Q: What does r2SCAN+rVV10 give for GaN(10-10), with one F on each top Ga and one H on each top N, after adsorbing 4.1 HF per nm² (0.99 nm² cell) (remark: a rebuilt layer, which a real surface needn't reach; from a provisional projection)?
A: The mean ICOHP of the intact back bonds to Ga before the modification (surface N bonded to 1 H of the added atoms) is -5.73 eV and the mean ICOHP of the intact back bonds to Ga after the modification (surface N bonded to 1 H of the added atoms) is -5.57 eV.

Task: estimate the rev-vdW-DF2 result for gaseous Bi2(Et)4Te (from the crystal with space group P43212, 4 formula units per primitive cell).
Answer: dipole moment 2.17 D, lowest harmonic wavenumber 9 cm-1, mean Bi-Te bond length 2.879 Å and mean Bi-C bond length 2.301 Å

Task: estimate the hybrid DFT (HSE06) result for Y on Ti's site in cubic SrTiO3 in Pm-3m.
Answer: distance from the Y atom to its nearest neighbour, O (charge +1) 2.12 Å and displacement of the Y atom from the lattice site (charge +1) 0.14 Å

Task: estimate the HSE06 on r2SCAN geometries result for cubic BN (F-43m) with Si on 1.56% of the B sites (1.3×10²¹ cm⁻³) (periodic array of neutral dopants, at the undoped r2SCAN lattice, no spin-orbit coupling) (remark: not checked against measurements).
Answer: Fermi level above the conduction band edge (undoped host with as many electrons in rigid bands) 0.494 eV and density of states at the Fermi level (undoped host with as many electrons in rigid bands) 4.2e+21 per eV per cm³

Q: What does rev-vdW-DF2 on r2SCAN+rVV10 geometries give for the reaction Si-N + HCl → Si-Cl + H-N of one molecule with one Si-N bond in amorphous Si4O5N2 (at one 1.84 Å bond picked for a low product, with the attacked Si bonded to 3 O and 1 N, and the leaving N to 3 Si at angles of 110° and 142° to the bond) (remark: the same calculation in r2SCAN+rVV10 missed its lab check on reaction energies; a learned potential made the glass)?
A: The reaction energy (from the free gas and the empty glass, negative if favourable) is -1.21 eV.

Task: estimate the HSE06-D3//r2SCAN+rVV10 result for Si2Cl6 on hydroxylated β-phase Ga2O3(010), 5.8 terminal and 5.8 bridging OH per nm² (not dissociated, surface concentration 0.73E14 cm-2) (remark: not checked against measurements; partly dissociated, with a bond stretched by over 18%; at best metastable, as a reacted form is lower in r2SCAN+rVV10; a bond of the surface opens).
Answer: adsorption energy (negative if bound) -1.37 eV

Task: estimate the HSE06 ΔSCF on r2SCAN geometries result for an O atom (neighbours In at 2.04 Å (which has 4 O), In at 2.10 Å (5 O), In at 2.34 Å (5 O), In at 2.47 Å (6 O); 2.39 Å from the defect) at an O vacancy (charge +2; the missing O was bonded to 3 In and 1 Zn; nearest metals In at 2.3 Å, In at 2.3 Å, In at 2.6 Å, Zn at 2.7 Å and In at 3.3 Å) in amorphous In-Zn-O with In:Zn = 2:1 (remark: not checked against measurements; a learned potential made the glass; includes a lasting rearrangement of the glass; without the cell's charged background, about 0.2 eV higher per unit of positive charge).
Answer: core-level O 1s binding-energy shift (relative to its element's mean in the defect-free film) 0.42 eV

Task: estimate the rev-vdW-DF2 result for atomic F adsorbed on Al/Rh-terminated RhAl(110) precovered with 9.9 F per nm² (A = 1.01 nm²) (remark: this method missed its lab check on clean surfaces; the surface itself rearranges; the layer rearranges into a lower form than its reference; the layer has a lower arrangement that the search missed; the search may have missed a lower arrangement of the layer; may include a further rebuilding of the surface).
Answer: adsorption energy (negative if bound) -4.96 eV and change in adsorption energy from the clean surface (positive if weaker) -0.24 eV

Q: What does r2SCAN ΔSCF on r2SCAN+rVV10 geometries give for an O atom (in CH2O2; bonded to H and C) of reacted HCOOH (inserted into a surface Si-Si bond) on Si(100)-(2×1), with one NH2 and one H on each dimer, and every NH2 on the same side of the row (coverage 0.85 per nm²) (remark: other products may be lower)?
A: The core-level O 1s binding energy (from the vacuum level of the adsorbate-free surface, calibrated to one measured line) is 536.81 eV.

Q: What does hybrid DFT (HSE06) give for interstitial Ga in θ-Al2O3 in C2/m (in the lowest form on its migration path) (remark: a rival form or path lies close; not checked against measurements)?
A: The relaxation volume (charge +3, Fermi level at the valence band top) is 15.0 Å³ and the relaxation volume (charge +3, Fermi level at the conduction band bottom) is 36.9 Å³.

Task: estimate the r2SCAN+rVV10 result for an individual In adatom at the Ir(111) B-step with triangular microfacets (remark: the program warned about an electronic state).
Answer: distance to the nearest Ir atom (at the step's foot) 2.78 Å, Bader charge (at the step's foot) 0.61 e and magnitude of its Hirshfeld spin moment (at the step's foot) 0.00 μB

Task: estimate the r2SCAN + Landauer transport result for the CsCl-type NiAl Σ3 (111)[1-10] symmetric tilt boundary with Zn replacing Ni (with 1.76 solute atoms per square nanometre) (remark: this method missed its lab check on pure metals' clean boundaries; may not be converged).
Answer: specific resistance added to the clean boundary's 0.037 fΩ m², specific resistance 0.736 fΩ m², mean electron reflection probability 44.3 % and Landauer conductance per area 0.6017 ×10¹⁵ S/m²

Task: estimate the ωB97M-V/C-PCM//B3LYP-D4 result for Hf–O bond cleavage in HfF3-OHf(OH)3 (a cluster model of HfO2) by HF2⁻ in aqueous solution (3 extra explicit H2O, [etchant] = 1 M, incoming ligand coordinates to the metal first) (remark: this method missed its lab check; includes the metal's uptake of water; the metal may hold too few waters; forms with a further bridge, which can be much lower, were left out).
Answer: Gibbs energy of the reactant complex relative to the separated reactants (25 °C) -152.2 kJ/mol, Gibbs energy of the first transition state relative to the separated reactants (Hf-F forms and H transfer, 25 °C) -125.8 kJ/mol, Gibbs energy of the first intermediate relative to the separated reactants (with the bond whole and a new group other than water on the metal, 25 °C) -238.2 kJ/mol, Gibbs energy of the second transition state relative to the separated reactants (Hf-F forms and H transfer, 25 °C) -200.6 kJ/mol, Gibbs energy of the second intermediate relative to the separated reactants (with the bond whole and a new group other than water on the metal, 25 °C) -270.8 kJ/mol and Gibbs energy of the third transition state relative to the separated reactants (Hf-O breaks, 25 °C) -213.7 kJ/mol

Task: estimate the r2SCAN+rVV10 result for the reaction N-H* + N-Ga(NH2)2* → (N)2Ga(NH2)* + NH3 (condensation; following N-H* + GaMe3 → N-GaMe2* + CH4 and then N-GaMe2* + NH3 → N-GaMe(NH2)* + CH4 and then N-GaMe(NH2)* + NH3 → N-Ga(NH2)2* + CH4; the grafted Ga is bonded to one N and one NH2 of the surface) on (0001)-oriented beta-Si3N4 with surface concentrations of 6.0 NH2/nm2 and 6.0 NH/nm2 (simulation cell of area 1.50 nm²) (remark: the saddle covers only part of the step; charges from the smooth valence density).
Answer: Bader charge of the reacting Ga atom at the transition state 1.70 e

Q: What does DD-PBE0 on HSE06 geometries give for a B dopant on an Al site complexed with a Mg dopant on an Al site (B_Al–Mg_Al) in aluminum nitride AlN (charge 0, spin 1/2, about Cs symmetry, nucleus: Al with 4 N at 1.89 to 1.90 Å, 4.6 Å from the atom with the most spin, mean of 2 alike)?
A: The quadrupole coupling eQVzz/h of ²⁷Al is 1.03 MHz and the net spin on the atom (in its Voronoi cell) is 0.004 electrons.

Q: What does LAK on r2SCAN geometries give for Cd-substituted cubic BN (F-43m) ([Cd] = 5.3×10²¹ cm⁻³, 6.25% of B sites) (neutral dopants on a regular lattice, r2SCAN cell of the dopant-free crystal, SOC off) (remark: not checked against measurements; its carriers are neither clearly free nor bound; the valence band edge is ill-defined)?
A: The calculated mean energy of the lowest minority-spin impurity band in the gap (above the valence band edge) is 0.28 eV, the calculated bottom of the lowest minority-spin impurity band in the gap (above the valence band edge) is 0.09 eV, the calculated top of the lowest minority-spin impurity band in the gap (above the valence band edge) is 1.03 eV, the filling of the lowest minority-spin impurity band in the gap is 96 %, the share on Cd of the lowest minority-spin impurity band in the gap is 25 % and the share on Cd's neighbors of the lowest minority-spin impurity band in the gap is 48 %.

Task: estimate the PBEsol ΔSCF on r2SCAN+rVV10 geometries result for a surface O atom (bonded to 2 H and Ti; donating an H bond to Br, donating an H bond to O; 0.1 Å above the adsorbate-free surface's top heavy atom) beside reacted HBr (split into Br (with no bond to the surface) and H (on O)) on surface-hydroxylated anatase TiO2(001) (4.7 OH_t/nm²) (adsorbed at a surface density of 0.78 × 10¹⁴ per cm²) (remark: its lab check passed, but had no case like this; the real surface's full reconstruction is left out; other products may be lower).
Answer: core-level O 1s binding energy (from the vacuum level of the adsorbate-free surface, calibrated to one measured line) 537.41 eV and core-level O 1s binding-energy shift (relative to the substrate's own line) 1.73 eV

Q: What does LC-ωPBE-D3(BJ)/SMD//B3LYP-D4 give for the aqueous cleavage of the Si-N bond of Si(OPO(OH)2)(OH)2-NHSiH3 (a cluster model of nitride in phosphoric acid) by water (helped by NH3) (3 additional explicit water molecules, 1 M etchant, associative mechanism) (remark: this method missed its lab check; the change with temperature is unreliable; ωB97M-V's Si-N barriers are far below those from measured etch rates)?
A: The log10 of the Eyring rate per bond in s⁻¹ (80 °C, 1 mol/L of etchant) is 5.2.

Task: estimate the DFT (PBEsol) result for the hcp Ru (11-22)[1-100] symmetrical tilt grain boundary containing Mg (with 1.06 solute atoms per square nanometre) (remark: the same calculation in r2SCAN missed its lab check).
Answer: segregation energy from its most stable site in bulk Ru (negative if bound) (most stable site) -0.50 eV

Task: estimate the B3LYP-D4/C-PCM result for the fourth intermediate in the aqueous cleavage of the Ge-O bond of Ge(OH)F2-OGe(OH)3 (a cluster model of GeO2) by HF2⁻ (3 further explicit waters, etchant at 1 mol/L, associative path; at this point: adduct).
Answer: Ge-O distance (bond to the leaving group) 1.880 Å

Task: estimate the r2SCAN+rVV10 result for a freestanding (010)-oriented nonpolar Pbcn ZrO2 thin film with a thickness of 6 cation layers (indices for (a, b, c) = (5.0, 5.6, 5.2) Å, 1 H2O(ads) per 26 Å² on each side) (remark: the same calculation in HSE06 missed its lab check; the Pbcn crystal isn't quite a minimum; it may have no barrier to the lower form; sensitive to the arrangement of H; only metastable; the k-mesh can miss a band edge).
Answer: ionisation energy (from the bulk band edge, mean of both faces) 7.54 eV

Task: estimate the DFT (PBEsol) result for a single C adatom on Os(0001) (remark: the same calculation in r2SCAN+rVV10 missed its lab check on barriers).
Answer: hopping diffusion barrier in the easiest direction 0.915 eV

Q: What does PBEsol on r2SCAN+rVV10 geometries give for a Pca21 Hf0.5Zr0.5O2(001) capacitor with NiO2-terminated LaNiO3(001) electrodes under short-circuit boundary conditions (8 cation planes thick, ordered alloy, cubic perovskite LaNiO3 strained to fit the film, abrupt single-domain model, polarization counted from cubic fluorite) (remark: the same calculation in HSE06 missed its lab check; the electrode is strained by up to 6.2%; an electrode reconstructed; a band edge is near the Fermi level in r2SCAN+rVV10, so carriers may spill into the film)?
A: The electron barrier (interface that the polarization points away from) is 3.90 eV, the electron barrier (interface that the polarization points toward) is 3.88 eV, the hole barrier (interface that the polarization points away from) is 0.14 eV and the hole barrier (interface that the polarization points toward) is 0.16 eV.

Task: estimate the DFT (r2SCAN) result for a Be dopant on an In site complexed with a S dopant on a P site (Be_In–S_P) in indium phosphide InP (charge 0, C3v symmetry, local vibrational mode: the 4th highest of 6, in a phonon gap).
Answer: share of the mode's kinetic energy (on the defect's Be) 0.42, share of the mode's kinetic energy (on a P 2.25 Å from the defect's Be, the highest in share of 3 such) 0.12, share of the mode's kinetic energy (on a P 2.25 Å from the defect's Be, the 2nd highest in share of 3 such) 0.10, share of the mode's kinetic energy (on a P 2.25 Å from the defect's Be, the 3rd highest in share of 3 such) 0.09, share of the mode's kinetic energy (on an S 2.41 Å from the defect's Be) 0.05 and angle of the motion from a ⟨111⟩ direction (for the defect's Be) 2 degrees